Computed values

We ran optB88-vdW on Ta6Ag3Au (Amm2) (remark: doubtful: it includes the strain energy of another functional's geometry) and found that its enthalpy of mixing ΔH_mix from the I4/mmm end members Ta3Au2 and Ta3Ag2 is -6.030 meV per atom.